Relaxed structures from a DFT study of an O vacancy near the interface of amorphous Al2O3 on amorphous SiO2

They can include metastable forms and reference structures, such as a clean host or a free molecule. Learned potentials proposed many of the starting structures, and made any amorphous part.

A reaction's end (Al52H2O147Si35, charge +2), relaxed in r2SCAN:
236
Lattice="11 0 0 0 11 0 0 0 24.3453" pbc="T T T"
Al 2.416 8.368 0.028
Al 5.399 1.007 0.099
Al 2.549 2.911 0.133
O 2.915 6.342 0.186
Si 7.159 7.396 0.227
O 4.216 8.709 0.346
O 1.103 1.955 0.383
Si 8.95 5.141 0.4
O 4.125 2.169 0.505
Al 6.059 4.796 0.573
O 2.366 10.271 0.599
Al 0.877 0.218 0.739
Al 10.578 2.804 0.846
O 9.516 1.524 1.184
O 7.712 4.333 1.156
O 6.114 6.525 1.181
Al 9.885 7.749 1.184
O 8.126 8.286 1.23
O 9.588 6.026 1.648
Al 3.839 10.03 1.564
O 5.157 0.194 1.714
O 1.905 7.969 1.698
O 2.697 3.712 1.779
Al 2.433 6.291 1.92
O 5.495 4.108 2.09
Al 4.229 2.942 2.171
O 10.97 3.521 2.429
Al 8.547 1.233 2.536
O 0.632 10.875 2.503
O 10.545 8.529 2.555
O 7.525 10.81 2.748
Al 7.451 9.067 2.797
Al 1.284 9.204 2.821
Al 5.492 6.747 2.905
Al 7.18 4.081 2.984
Al 10.379 5.133 2.973
O 1.255 5.517 2.987
O 5.856 8.43 2.998
O 7.135 2.249 3.091
Al 5.969 0.851 3.201
Al 1.583 3.663 3.2
O 3.75 6.398 3.17
O 3.092 9.889 3.155
O 4.461 1.996 3.646
O 8.8 4.331 3.736
Al 0.347 0.889 3.915
O 1.719 1.975 3.903
O 9.599 1.293 3.977
O 6.417 5.6 3.975
O 8.427 8.366 4.073
O 10.177 6.267 4.295
Al 10.231 7.994 4.269
O 2.813 4.04 4.498
O 0.99 8.582 4.479
Al 3.902 10.313 4.634
O 5.589 10.836 4.628
Al 3.086 5.739 4.739
Al 3.2 2.33 5.01
Al 9.157 5.198 5.31
Al 9.396 2.291 5.416
O 0.284 10.867 5.45
O 10.924 3.121 5.474
O 3.061 0.544 5.635
O 3.616 8.818 5.582
Al 6.231 5.942 5.781
Al 7.922 8.198 5.773
O 4.41 5.763 5.882
Al 1.933 8.315 5.887
O 1.962 6.573 5.97
Al 6.572 0.082 6.11
O 8.064 6.367 6.093
O 7.983 10.01 6.083
O 8.539 3.663 6.207
O 6.168 7.746 6.2
O 9.843 8.327 6.184
Al 9.726 10.34 6.378
O 6.668 1.72 6.508
Al 1.639 0.087 6.555
O 10.419 5.474 6.652
O 9.475 1.124 6.75
Al 4.804 8.602 6.837
O 3.51 2.996 6.885
Al 10.802 3.825 7.036
O 6.098 4.601 7.048
Al 7.149 3.204 7.168
O 5.58 10.153 7.186
O 1.79 9.453 7.333
Al 4.304 4.639 7.366
Al 9.766 6.85 7.542
Al 1.593 5.905 7.588
O 1.226 1.31 7.729
O 1.363 4.176 7.716
Al 2.257 2.734 8.185
O 10.1 10.3 8.154
Al 10.47 1.138 8.307
O 3.238 5.906 8.293
O 0.406 7.002 8.421
O 10.153 2.921 8.458
O 8.543 7.9 8.505
O 4.188 8.791 8.542
O 9.056 5.513 8.836
H 7.398 10.325 8.786
Al 5.668 9.886 8.915
O 7.404 3.333 8.977
Al 2.54 9.327 8.98
Al 8.833 9.535 9.068
O 4.464 4.074 9.219
Al 9.085 3.856 9.451
Al 7.939 6.591 9.565
O 5.215 0.374 9.736
Al 6.067 4.082 9.863
O 2.543 10.818 9.941
O 1.968 2.678 9.951
O 6.393 5.813 10.047
Al 3.407 5.318 10.06
O 10.812 0.826 10.16
Al 0.695 6.909 10.183
O 2.065 8.098 10.217
O 6.236 8.701 10.212
O 1.598 5.388 10.29
O 8.201 1.274 10.565
Al 6.48 1.196 10.719
H 6.924 9.143 10.742
O 9.066 9.874 10.746
Al 1.574 1.169 10.812
Si 9.473 0.398 11.079
O 9.674 4.091 11.052
O 4.189 6.729 11.052
Al 4.062 10.834 11.128
O 6.008 2.868 11.234
O 7.981 7.145 11.206
Al 6.017 7.19 11.329
O 10.507 7.492 11.255
Al 1.452 3.901 11.39
Si 3.078 7.877 11.555
O 3.259 4.178 11.758
O 3.856 9.229 11.754
O 5.764 0.186 12.002
O 3.035 0.904 12.1
O 0.82 2.275 12.16
Si 9.247 7.334 12.242
O 9.836 0.71 12.61
O 7.577 4.324 12.598
Si 9.21 4.439 12.57
O 0.856 4.889 12.732
O 2.115 7.285 12.68
Si 6.428 3.262 12.837
O 6.153 7.867 12.917
O 9.415 5.95 13.058
Si 10.63 1.97 13.293
O 8.738 8.458 13.281
Si 3.599 4.078 13.373
O 9.721 3.268 13.527
O 5.21 4.035 13.514
Si 6.09 0.416 13.597
O 6.849 1.875 13.558
Si 1.589 6.013 13.609
Si 3.188 1.106 13.748
Si 7.219 8.565 13.915
O 3.018 2.692 13.993
O 6.942 10.184 14.12
O 2.974 5.331 14.171
O 4.641 0.608 14.258
O 2.12 0.171 14.48
O 0.617 6.611 14.723
O 0.03 1.553 14.774
O 7.175 7.878 15.351
Si 1.015 0.585 15.609
Si 10.948 6.585 16.199
O 0.261 10.323 16.206
O 9.774 5.478 16.396
O 10.267 8.018 16.518
O 1.752 1.386 16.765
Si 6.905 7.903 16.945
O 1.153 6.298 17.217
O 5.414 7.347 17.211
Si 10.673 9.341 17.35
O 7.102 9.466 17.426
O 8.159 1.22 17.646
O 1.702 3.777 17.644
O 7.801 6.749 17.629
Si 8.852 5.534 17.751
O 8.201 4.035 17.935
O 3.206 8.342 17.917
Si 1.843 2.253 18.109
O 9.467 10.032 18.144
Si 1.885 5.273 18.212
O 3.445 5.709 18.203
Si 7.984 10.642 18.175
Si 4.234 7.133 18.265
O 0.713 8.947 18.499
Si 8.011 2.564 18.617
O 3.286 2.005 18.802
O 9.803 6.037 18.964
Si 2.22 8.998 19.01
O 0.73 1.752 19.199
O 2.625 10.524 19.238
O 6.523 2.345 19.256
O 7.319 10.846 19.649
O 1.18 5.285 19.68
O 4.748 7.256 19.815
Si 3.329 0.806 19.895
O 9.056 2.488 19.877
O 4.834 0.448 20.225
Si 6.328 1.023 20.195
Si 10.731 5.758 20.261
O 2.379 8.121 20.36
Si 0.797 1.395 20.801
Si 3.712 7.512 21.042
O 9.82 4.731 21.106
O 2.388 1.247 21.164
O 10.994 0.077 21.258
Si 9.604 3.169 21.253
O 0.026 6.899 21.328
O 0.069 2.575 21.626
O 6.59 1.434 21.712
O 3.423 6.189 21.912
O 4.344 8.62 22.035
O 9.894 8.978 22.158
O 8.564 2.912 22.468
Si 10.108 10.528 22.516
Si 0.022 7.885 22.586
O 8.694 0.289 22.678
Si 7.734 1.57 22.829
O 1.525 8.376 22.925
O 2.521 4.071 23.248
Si 3.471 5.359 23.288
Si 5.087 9.144 23.331
O 5.16 10.716 23.361
O 6.496 8.353 23.502
O 4.995 4.894 23.614
O 8.025 6.195 23.872
O 10.511 7.307 24.018
O 10.825 10.538 23.951
O 6.936 1.742 24.229
O 10.079 4.172 24.235

A reaction's end (Al52H2O147Si35, charge +2), relaxed in r2SCAN:
236
Lattice="11 0 0 0 11 0 0 0 24.3453" pbc="T T T"
Al 5.423 1.071 0.038
Al 2.494 2.859 0.066
Si 7.023 7.477 0.24
O 3.825 9.01 0.213
O 0.931 2.058 0.289
O 3.067 6.134 0.345
O 4.142 2.211 0.417
Si 8.803 5.235 0.38
Al 5.916 4.855 0.595
O 2.218 10.788 0.805
Al 10.5 2.92 0.863
Al 0.513 0.499 1.11
Al 9.848 7.827 1.13
O 7.587 4.421 1.152
O 6.002 6.582 1.195
O 8.065 8.345 1.197
O 9.75 1.422 1.405
O 1.743 8.241 1.547
O 9.494 6.105 1.608
Al 3.718 10.236 1.555
O 5.15 0.266 1.677
O 2.612 3.52 1.748
Al 2.369 6.584 1.839
Al 4.181 2.89 2.12
O 5.392 4.123 2.107
O 10.886 3.604 2.455
O 10.464 8.583 2.555
Al 8.552 1.208 2.651
O 7.49 10.811 2.745
O 0.503 0.013 2.84
O 1.215 5.615 2.789
Al 7.447 9.069 2.804
Al 10.348 5.244 2.896
Al 5.408 6.835 2.905
Al 1.196 9.355 2.885
O 7.105 2.268 2.995
Al 7.102 4.116 2.954
O 5.838 8.492 3.013
Al 1.568 3.76 3.118
Al 5.951 0.867 3.185
O 3.651 6.603 3.182
O 3.058 9.944 3.158
O 4.411 1.981 3.638
O 8.705 4.407 3.713
O 6.33 5.65 3.943
O 1.623 2.118 3.969
O 8.4 8.319 4.078
O 9.357 1.181 4.2
Al 0.18 1.125 4.302
O 10.198 6.26 4.3
Al 10.218 8 4.263
O 2.797 4.138 4.435
O 0.973 8.581 4.47
Al 3.868 10.367 4.625
Al 3.101 5.818 4.705
O 5.577 10.872 4.663
Al 3.125 2.38 4.97
Al 9.149 5.156 5.269
O 3.631 8.847 5.548
O 2.989 0.564 5.623
O 0.195 10.803 5.633
O 10.788 2.5 5.679
Al 6.201 5.934 5.733
Al 9.054 1.903 5.782
Al 7.945 8.144 5.778
O 4.392 5.815 5.892
O 1.936 6.571 5.913
Al 1.945 8.313 5.859
O 8.072 6.306 6.107
O 8.044 9.912 6.144
Al 6.653 10.986 6.079
O 7.119 1.666 6.24
O 6.187 7.723 6.19
O 9.865 8.219 6.195
O 8.669 3.624 6.326
Al 1.618 0.059 6.6
O 10.475 5.333 6.593
Al 9.795 10.091 6.67
O 3.492 2.968 6.826
Al 4.822 8.614 6.786
O 6.058 4.491 6.893
Al 10.679 3.613 6.998
Al 7.165 3.192 7.135
O 9.384 0.816 7.17
Al 4.267 4.6 7.303
O 1.805 9.408 7.304
O 5.697 10.123 7.258
Al 1.47 5.76 7.435
Al 9.703 6.691 7.518
O 1.282 4.026 7.614
O 1.276 1.216 7.858
Al 2.256 2.691 8.181
O 3.119 5.758 8.223
O 0.361 6.851 8.38
O 4.1 8.772 8.445
O 10.442 10.044 8.412
Al 10.547 1.027 8.498
O 10.129 2.845 8.534
O 8.763 7.924 8.533
H 7.678 10.465 8.457
O 8.806 5.505 8.719
O 7.336 3.215 8.925
Al 2.508 9.34 8.948
Al 5.632 9.617 8.962
O 4.463 3.994 9.144
H 7.721 10.39 9.2
Al 9.008 3.872 9.387
Al 7.686 6.762 9.395
Al 9.716 8.962 9.589
O 6.354 8.187 9.654
O 5.345 0.155 9.784
Al 6.039 3.985 9.868
O 2.016 2.653 9.969
Al 3.411 5.249 9.983
O 2.579 10.801 9.969
O 6.359 5.667 10.087
Al 0.736 6.809 10.098
O 2.023 8.077 10.15
O 10.857 0.808 10.304
O 1.607 5.322 10.305
O 8.221 1.262 10.673
Al 6.512 1.113 10.783
Al 1.634 1.154 10.864
O 4.142 6.674 10.949
O 10.404 7.689 10.891
O 9.123 9.902 10.899
O 9.651 4.09 10.971
O 7.98 7.066 11.11
Al 4.093 10.79 11.148
Si 9.496 0.423 11.21
Al 5.998 7.198 11.158
O 6.056 2.815 11.259
Al 1.532 3.857 11.411
Si 3.069 7.823 11.46
O 3.919 9.14 11.62
O 3.34 4.141 11.73
O 5.716 0.203 12.075
O 3.067 0.851 12.145
Si 9.206 7.365 12.088
O 0.891 2.276 12.199
Si 9.256 4.474 12.487
O 7.637 4.348 12.647
O 2.072 7.286 12.591
O 9.871 0.775 12.731
O 6.122 7.941 12.72
Si 6.502 3.258 12.85
O 0.96 4.847 12.752
O 9.627 6.006 12.829
O 8.719 8.413 13.204
Si 10.698 2.048 13.346
Si 3.676 4.094 13.348
O 9.806 3.365 13.495
O 5.279 4.03 13.518
O 6.899 1.866 13.586
Si 1.659 6.013 13.591
Si 6.105 0.422 13.651
Si 3.229 1.127 13.789
Si 7.17 8.541 13.786
O 3.075 2.722 13.986
O 3.085 5.388 14.111
O 6.951 10.154 14.102
O 4.671 0.633 14.344
O 2.137 0.224 14.525
O 0.707 6.616 14.715
O 0.119 1.711 14.843
O 7.036 7.738 15.163
Si 1.026 0.642 15.647
O 0.182 10.383 16.121
Si 0.028 6.561 16.186
O 9.841 5.456 16.317
O 10.395 8.004 16.544
Si 6.899 7.835 16.776
O 1.766 1.326 16.874
O 7.194 9.419 17.104
O 1.209 6.219 17.205
O 5.435 7.334 17.23
Si 10.723 9.383 17.315
O 7.831 6.7 17.44
O 8.18 1.188 17.564
Si 8.867 5.486 17.637
O 1.728 3.715 17.818
O 8.197 3.99 17.818
O 3.257 8.371 17.939
Si 7.973 10.573 17.978
O 9.464 9.989 18.102
Si 1.905 2.176 18.229
O 3.474 5.704 18.228
Si 1.92 5.252 18.27
Si 4.259 7.136 18.297
O 0.828 9.187 18.452
Si 8.108 2.527 18.554
O 3.376 1.944 18.861
O 9.775 5.987 18.882
Si 2.298 9.039 19.054
O 0.849 1.595 19.338
O 7.128 10.641 19.348
O 6.734 2.269 19.401
O 2.853 10.47 19.503
O 9.276 2.543 19.696
O 1.175 5.38 19.712
O 4.739 7.242 19.856
Si 3.455 0.849 20.059
Si 6.498 0.863 20.199
Si 10.69 5.82 20.207
O 2.324 8.029 20.317
O 4.953 0.651 20.508
Si 0.925 1.41 20.967
Si 9.646 3.2 21.144
O 9.859 4.771 21.094
Si 3.671 7.513 21.066
O 10.828 7.067 21.197
O 2.521 1.373 21.302
O 0.303 0.073 21.631
O 7.19 0.779 21.631
O 0.07 2.597 21.632
O 4.269 8.737 21.934
O 3.392 6.246 22
O 8.469 2.939 22.223
O 9.812 9.122 22.301
Si 10.917 7.924 22.541
Si 7.921 1.542 22.821
O 1.415 8.47 22.845
Si 10.318 10.552 22.808
O 9.191 0.617 23.192
O 2.52 4.045 23.199
Si 3.479 5.332 23.334
Si 4.87 9.268 23.298
O 5.086 10.833 23.277
O 5.033 4.85 23.514
O 6.248 8.447 23.616
O 7.899 6.3 23.855
O 10.444 7.282 23.96
O 6.971 1.775 24.103
O 9.854 4.174 24.217
Al 1.887 9.18 24.331
O 0.031 10.234 24.281

A reaction's end (Al52H2O147Si35, charge +2), relaxed in r2SCAN:
236
Lattice="11 0 0 0 11 0 0 0 24.3453" pbc="T T T"
Al 2.41 8.367 0.019
Al 5.38 0.993 0.121
Al 2.53 2.904 0.126
O 2.898 6.334 0.181
Si 7.146 7.404 0.227
O 4.212 8.688 0.347
O 1.08 1.948 0.367
Si 8.935 5.147 0.405
O 4.101 2.152 0.509
Al 6.038 4.803 0.571
O 2.383 10.27 0.577
Al 0.889 0.206 0.714
Al 10.553 2.807 0.829
O 7.691 4.337 1.148
O 9.483 1.532 1.172
O 6.097 6.532 1.176
Al 9.873 7.749 1.192
O 8.112 8.298 1.23
Al 3.842 10.013 1.566
O 5.154 0.182 1.74
O 9.568 6.031 1.656
O 1.886 7.973 1.683
O 2.672 3.712 1.765
Al 2.415 6.295 1.914
O 5.476 4.099 2.077
Al 4.205 2.942 2.165
O 10.954 3.545 2.396
Al 8.525 1.253 2.536
O 0.635 10.86 2.475
O 10.531 8.524 2.565
Al 7.439 9.082 2.796
Al 1.273 9.188 2.824
O 7.511 10.826 2.779
Al 5.47 6.763 2.899
Al 7.165 4.093 2.982
Al 10.353 5.142 2.992
O 1.235 5.54 2.993
O 5.841 8.447 2.986
O 7.115 2.257 3.121
Al 5.955 0.847 3.246
Al 1.552 3.682 3.187
O 3.725 6.425 3.167
O 3.082 9.877 3.15
O 4.44 1.984 3.633
O 8.793 4.345 3.714
Al 0.338 0.875 3.872
O 9.617 1.343 3.949
O 1.674 1.996 3.909
O 6.404 5.599 3.939
O 8.418 8.412 4.083
O 10.171 6.269 4.329
Al 10.214 7.998 4.285
O 2.793 4.063 4.449
O 0.978 8.57 4.481
Al 3.873 10.312 4.637
Al 3.039 5.761 4.736
O 5.568 10.846 4.713
Al 3.185 2.345 4.979
Al 9.41 2.408 5.342
Al 9.138 5.191 5.338
O 10.876 3.348 5.391
O 0.271 10.906 5.43
O 3.035 0.547 5.608
O 3.552 8.842 5.598
Al 6.236 5.933 5.744
O 4.408 5.735 5.825
Al 7.898 8.226 5.77
Al 1.863 8.349 5.93
O 8.028 6.402 6.042
O 8.362 3.641 6.078
O 1.996 6.611 6.099
O 6.118 7.73 6.119
O 7.984 10.049 6.139
Al 6.502 0.026 6.249
O 9.858 8.364 6.181
Al 9.719 10.444 6.371
Al 1.616 0.171 6.547
O 9.514 1.255 6.69
O 3.54 2.971 6.707
O 10.296 5.48 6.743
O 6.539 1.619 6.808
Al 4.732 8.502 6.816
Al 10.997 3.935 6.999
O 6.099 4.604 7.058
Al 7.109 3.167 7.176
Al 4.327 4.576 7.256
O 1.666 9.533 7.331
O 5.668 9.932 7.326
Al 9.792 6.947 7.555
O 1.28 1.455 7.698
O 1.548 4.253 7.689
Al 1.82 5.978 7.792
Al 2.513 2.827 8.239
O 10.111 10.507 8.158
Al 10.519 1.333 8.252
O 3.516 5.899 8.338
O 10.148 3.113 8.37
O 0.443 7 8.444
O 8.674 8.153 8.477
O 3.936 8.716 8.481
O 8.724 5.751 8.769
O 7.392 3.32 9.006
O 4.247 3.656 9.008
Al 2.364 9.377 8.985
Al 5.497 9.485 9.002
Al 8.889 9.74 9.105
H 7.402 10.577 9.218
Al 9.019 4.109 9.294
Al 7.729 7.022 9.438
O 6.242 8.034 9.714
O 5.118 0.028 9.755
Al 5.838 3.732 9.815
O 1.912 2.727 9.94
O 2.464 10.853 9.968
Al 3.685 5.354 10.12
O 10.83 0.975 10.175
O 1.724 5.465 10.195
Al 0.651 6.888 10.221
O 1.864 8.232 10.303
O 5.625 5.354 10.396
Al 6.486 0.777 10.622
Al 1.613 1.246 10.826
O 9.248 9.91 10.784
O 8.265 1.267 10.899
O 9.766 4.09 10.881
O 5.888 2.455 11.118
O 3.985 6.884 11.13
Si 9.711 0.357 11.201
H 8.323 2.205 11.174
O 7.749 6.748 11.164
O 10.277 7.286 11.154
Al 3.981 10.785 11.155
Al 1.5 3.963 11.275
Al 5.842 6.996 11.294
Si 2.88 7.966 11.631
O 3.301 4.167 11.69
O 3.658 9.296 11.921
O 5.78 10.945 12
O 3.098 0.992 12.076
O 0.92 2.317 12.201
O 7.629 3.891 12.177
Si 9.036 7.098 12.154
Si 9.207 4.298 12.396
O 0.835 4.907 12.615
O 10.11 0.608 12.716
Si 6.379 3.034 12.659
O 1.901 7.344 12.725
O 6.015 7.808 12.835
O 9.232 5.758 13.037
O 8.586 8.283 13.143
Si 10.78 1.984 13.348
O 5.292 3.991 13.334
Si 3.663 4.078 13.295
O 9.71 3.164 13.393
O 6.804 1.733 13.516
Si 6.064 0.265 13.581
Si 1.547 5.977 13.575
Si 3.215 1.123 13.73
Si 7.103 8.436 13.848
O 3.128 2.714 14
O 2.998 5.341 14.046
O 6.917 10.055 14.144
O 4.62 0.508 14.236
O 2.08 0.229 14.416
O 0.573 6.428 14.743
O 0.11 1.707 14.878
O 7.091 7.744 15.29
Si 1.048 0.614 15.628
Si 10.928 6.524 16.219
O 0.246 10.35 16.158
O 9.744 5.439 16.436
O 10.3 7.997 16.455
O 1.861 1.312 16.797
Si 6.864 7.851 16.894
O 1.128 6.26 17.247
O 5.379 7.298 17.202
Si 10.667 9.333 17.289
O 7.077 9.427 17.334
O 8.127 1.191 17.616
O 1.716 3.731 17.641
O 7.776 6.731 17.613
Si 8.815 5.511 17.78
O 3.179 8.307 17.896
O 8.164 4.012 17.967
Si 1.88 2.215 18.13
O 9.436 9.997 18.064
Si 7.95 10.6 18.111
Si 1.863 5.226 18.232
O 3.418 5.679 18.236
Si 4.206 7.105 18.268
O 0.701 8.968 18.453
Si 7.987 2.521 18.613
O 3.306 1.996 18.863
O 9.763 6.041 18.986
Si 2.203 8.984 18.985
O 0.743 1.701 19.186
O 2.635 10.502 19.215
O 6.503 2.287 19.255
O 7.288 10.777 19.59
O 1.129 5.213 19.684
O 4.723 7.26 19.814
Si 3.329 0.763 19.921
O 9.044 2.425 19.863
Si 6.323 0.955 20.184
O 4.828 0.386 20.254
Si 10.692 5.713 20.274
O 2.347 8.108 20.34
Si 0.786 1.36 20.794
Si 3.682 7.512 21.039
O 9.754 4.686 21.088
O 10.944 0.068 21.249
O 2.367 1.178 21.182
Si 9.591 3.117 21.238
O 0.023 6.824 21.362
O 0.08 2.571 21.589
O 6.613 1.361 21.695
O 3.4 6.185 21.904
O 4.318 8.619 22.033
O 9.906 8.936 22.139
O 8.585 2.826 22.469
Si 10.094 10.485 22.517
Si 0.026 7.849 22.592
O 8.664 0.202 22.719
Si 7.729 1.505 22.837
O 1.528 8.353 22.909
O 2.513 4.06 23.235
Si 3.456 5.353 23.282
Si 5.07 9.136 23.329
O 5.133 10.709 23.376
O 6.485 8.354 23.492
O 4.983 4.897 23.604
O 8.02 6.209 23.875
O 10.833 10.508 23.94
O 10.518 7.304 24.035
O 6.917 1.715 24.223
O 10.052 4.178 24.218

A reaction's end (Al52H2O147Si35, charge +2), relaxed in r2SCAN:
236
Lattice="11 0 0 0 11 0 0 0 24.3453" pbc="T T T"
Al 2.389 8.395 0.013
Al 5.399 0.986 0.104
Al 2.528 2.881 0.113
O 2.9 6.334 0.163
Si 7.146 7.38 0.228
O 4.191 8.711 0.341
O 1.069 1.94 0.388
Si 8.933 5.126 0.403
O 4.1 2.123 0.49
Al 6.037 4.775 0.567
O 2.346 10.285 0.609
Al 0.842 0.211 0.79
Al 10.547 2.784 0.875
O 7.691 4.321 1.149
O 6.096 6.507 1.173
Al 9.878 7.745 1.175
O 8.113 8.275 1.23
O 9.513 1.495 1.271
O 9.584 6.022 1.637
Al 3.825 10.031 1.564
O 5.166 0.172 1.724
O 1.885 7.973 1.675
O 2.691 3.682 1.752
Al 2.424 6.3 1.892
O 5.479 4.069 2.075
Al 4.217 2.9 2.152
O 10.954 3.524 2.438
Al 8.543 1.215 2.631
O 10.539 8.483 2.569
O 0.607 10.851 2.552
Al 7.457 9.039 2.815
Al 1.271 9.182 2.833
O 7.519 10.784 2.807
Al 5.479 6.73 2.897
Al 7.173 4.054 2.975
Al 10.362 5.138 2.973
O 1.254 5.521 2.96
O 5.861 8.405 3.012
O 7.112 2.226 3.115
O 3.732 6.398 3.149
Al 5.959 0.818 3.241
Al 1.579 3.651 3.158
O 3.088 9.86 3.154
O 4.442 1.956 3.634
O 8.79 4.356 3.692
O 1.693 1.961 3.875
O 6.41 5.571 3.944
Al 0.32 0.87 3.976
O 9.567 1.257 4.085
O 8.435 8.318 4.082
Al 10.241 7.937 4.286
O 10.216 6.203 4.361
O 2.771 4.033 4.465
O 0.995 8.544 4.483
Al 3.884 10.279 4.641
Al 3.041 5.732 4.707
O 5.579 10.791 4.686
Al 3.174 2.309 4.978
Al 9.144 5.082 5.321
O 0.255 10.848 5.519
O 3.033 0.513 5.609
Al 9.42 2.114 5.623
O 10.963 2.906 5.626
O 3.61 8.782 5.583
Al 6.234 5.889 5.736
O 4.404 5.713 5.807
Al 7.931 8.149 5.772
Al 1.914 8.312 5.907
O 8.439 3.516 6.11
O 8.081 6.32 6.081
O 1.984 6.567 6.053
O 6.164 7.666 6.188
O 9.885 8.255 6.196
O 8.026 9.936 6.156
Al 6.565 10.954 6.183
Al 1.628 0.136 6.578
O 6.628 1.574 6.638
Al 9.783 10.184 6.581
O 3.548 2.932 6.734
O 10.341 5.302 6.709
Al 4.772 8.484 6.834
O 9.48 0.965 6.984
O 6.093 4.548 6.999
Al 7.094 3.115 7.146
Al 0.004 3.76 7.097
Al 4.317 4.555 7.239
O 1.767 9.477 7.309
O 5.677 9.948 7.3
Al 9.721 6.738 7.514
O 1.552 4.187 7.743
Al 1.79 5.916 7.718
O 1.329 1.36 7.802
Al 2.527 2.77 8.279
O 3.486 5.905 8.294
O 10.414 10.177 8.332
Al 10.576 1.156 8.418
O 0.406 6.893 8.43
H 7.676 10.265 8.419
O 10.15 2.973 8.463
O 8.78 8.021 8.517
O 3.998 8.738 8.505
O 8.656 5.604 8.728
O 7.318 3.263 8.961
O 4.266 3.704 9.039
Al 2.436 9.406 8.968
Al 5.542 9.537 8.992
H 7.729 10.606 9.08
Al 8.966 3.958 9.326
Al 7.668 6.93 9.353
Al 9.779 9.044 9.524
O 6.271 8.069 9.654
O 5.304 0.066 9.818
Al 5.865 3.801 9.826
O 1.967 2.681 9.994
O 2.546 10.866 9.979
Al 3.7 5.37 10.079
O 10.829 0.899 10.244
O 1.766 5.423 10.213
Al 0.721 6.825 10.187
O 1.885 8.223 10.231
O 5.721 5.469 10.288
O 8.173 1.22 10.636
Al 6.482 1.014 10.802
O 10.255 7.608 10.848
Al 1.595 1.21 10.883
O 9.691 4.136 10.892
O 9.207 9.914 10.871
O 7.796 6.845 11.104
O 4.007 6.889 11.107
Si 9.497 0.455 11.158
O 5.933 2.683 11.245
Al 5.867 7.09 11.242
Al 4.037 10.829 11.189
Al 1.58 3.919 11.315
Si 2.899 7.98 11.58
O 3.379 4.197 11.709
O 3.693 9.296 11.872
Si 9.066 7.287 12.033
O 5.69 0.134 12.104
O 3.076 0.979 12.13
O 0.884 2.314 12.215
Si 9.23 4.441 12.408
O 7.611 4.241 12.465
O 0.908 4.911 12.606
O 1.849 7.366 12.622
O 9.856 0.799 12.681
Si 6.447 3.217 12.788
O 9.511 5.974 12.83
O 6.05 7.925 12.765
O 8.608 8.397 13.095
Si 10.677 2.06 13.327
Si 3.676 4.146 13.332
O 9.781 3.376 13.458
O 5.284 4.063 13.49
O 6.857 1.855 13.571
Si 1.561 6.019 13.554
Si 6.06 0.418 13.671
Si 3.201 1.196 13.779
Si 7.116 8.547 13.805
O 3.063 2.793 13.997
O 3.022 5.443 14.041
O 6.908 10.157 14.14
O 4.629 0.676 14.351
O 2.089 0.279 14.469
O 0.59 6.497 14.713
O 0.026 1.681 14.836
O 7.093 7.814 15.228
Si 0.989 0.646 15.621
O 0.23 10.35 16.144
Si 10.941 6.555 16.191
O 9.772 5.449 16.393
O 10.286 8.012 16.452
O 1.738 1.37 16.816
Si 6.882 7.887 16.84
O 1.148 6.301 17.21
O 5.396 7.356 17.178
Si 10.673 9.341 17.288
O 7.116 9.457 17.291
O 7.785 6.74 17.528
O 8.159 1.211 17.603
O 1.727 3.782 17.655
Si 8.827 5.528 17.729
O 8.178 4.029 17.929
O 3.227 8.396 17.918
Si 1.847 2.261 18.144
O 9.458 10.01 18.087
Si 7.974 10.62 18.095
Si 1.879 5.285 18.216
O 3.431 5.747 18.209
Si 4.233 7.166 18.259
O 0.72 8.96 18.435
Si 8.003 2.545 18.593
O 3.293 2 18.823
O 9.759 6.069 18.941
Si 2.207 9.011 19.007
O 0.738 1.778 19.242
O 6.516 2.304 19.228
O 2.569 10.535 19.306
O 7.284 10.789 19.56
O 1.14 5.294 19.665
O 9.05 2.467 19.85
O 4.751 7.278 19.808
Si 3.321 0.809 19.927
O 4.824 0.41 20.213
Si 6.324 0.97 20.152
Si 10.69 5.773 20.237
O 2.359 8.092 20.332
Si 0.809 1.424 20.846
Si 3.698 7.503 21.031
O 9.775 4.735 21.06
O 2.405 1.295 21.2
Si 9.575 3.173 21.228
O 0.044 0.095 21.333
O 10.986 6.904 21.313
O 0.039 2.6 21.637
O 6.615 1.355 21.666
O 3.415 6.17 21.89
O 4.313 8.611 22.036
O 9.888 8.997 22.151
O 8.513 2.932 22.424
Si 0.004 7.89 22.574
Si 10.121 10.532 22.559
O 8.728 0.325 22.71
Si 7.721 1.572 22.805
O 1.51 8.38 22.901
O 2.509 4.051 23.234
Si 3.456 5.343 23.274
Si 5.071 9.129 23.328
O 5.164 10.7 23.358
O 6.475 8.329 23.499
O 4.98 4.879 23.602
O 8.019 6.187 23.871
O 10.5 7.308 24.004
O 10.797 10.487 24.015
O 6.91 1.758 24.192
O 10.046 4.136 24.24
